Calculated properties

Within MPB, on r2SCAN with the gap of HSE06, wurtzite GaAs [P6$_3$mc] (remark: the shortest wavelength that was tried) is found to have a shortest anomalous-dispersion wavelength λ$_{min}$ of a waveguide of 1022 nm.
Within HSEsol, CsEr2Ag3Te5 [Cmcm] (remark: 4f levels left out) is found to have a calculated bandgap of 1.58 eV.